ordered Sn0.5Si0.25Ge0.25O2 (space group #47) / DFT (PBEsol) (remark: doubtful: the cell and its end members may not have kept one structure) / energy of mixing ΔE_mix (reference states: SnGeO4 and SnSiO4, both in space group Pmmm): -2.722 meV per atom